Q: What does hybrid DFT (HSE06) give for Al on Y's site next to interstitial O in cubic Y2O3 in Ia-3?
A: The binding energy (positive if they attract) (Fermi level at the host's own trapped hole's level) is 0.34 eV, the binding energy (positive if they attract) (Fermi level at mid-gap) is 0.20 eV, the binding energy (positive if they attract) (Fermi level at the conduction band's bottom) is -0.15 eV and the binding energy (positive if they attract) (between neutral defects) is 0.81 eV.

Task: estimate the DFT (r2SCAN) result for YbRh₂(311) surface in Fd-3m (terminated by half a plane of Rh over Yb).
Answer: outer atoms move out from slab middle (Rh) -0.23 Å

Task: estimate the r²SCAN with HSE06 band edges result for silicon at the antimony position (Si_Sb) in NaBa₄Sb₃O₁₂ in Im-3m (remark: further charges may be stable).
Answer: transition level above valence band (0/-1) 1.38 eV and transition level below conduction band (0/-1) 2.20 eV

Q: What does hybrid DFT (HSE06) give for the (111) surface of Cs2PtCl4 in P4/mmm (ending in Cl over Cs2PtCl2, from the bulk band edges)?
A: The electron affinity is 3.0 eV.

Q: What does DFT (r2SCAN) give for AlTi₂O₅(100) surface in Cmcm (terminated by AlTi₂O₅ over AlTi₂O₅)?
A: The tensile surface stress averaged over directions is 2.1 N/m.

Task: estimate the r²SCAN+U result for CoSnTeO₆(0001) surface in P-31c (terminated by half a plane of Co over 3 O).
Answer: moment within spheres of topmost atoms (Co) 2.48 μB

Q: What does DFT (r2SCAN) give for a (01-11) slab of rubidium hexafluorohafnate(IV) in P-3m1 (terminated by 2 F over F)?
A: The outer atoms move out from slab middle (F) is -0.07 Å.

Task: estimate the r²SCAN with HSE06 band edges result for a carbon-site vacancy (V_C) in 27R-carborundum in R3m (3a site at (0, 0, 0.25)).
Answer: transition level above valence band (-1/-2) 2.88 eV and transition level below conduction band (-1/-2) 0.04 eV